{"compound": "Li1 Se2 Y1", "space_group": "P-3m1", "method": "PET-OMat-S+D3(BJ) (machine-learned potential)", "bulk modulus B0 [GPa]": 44}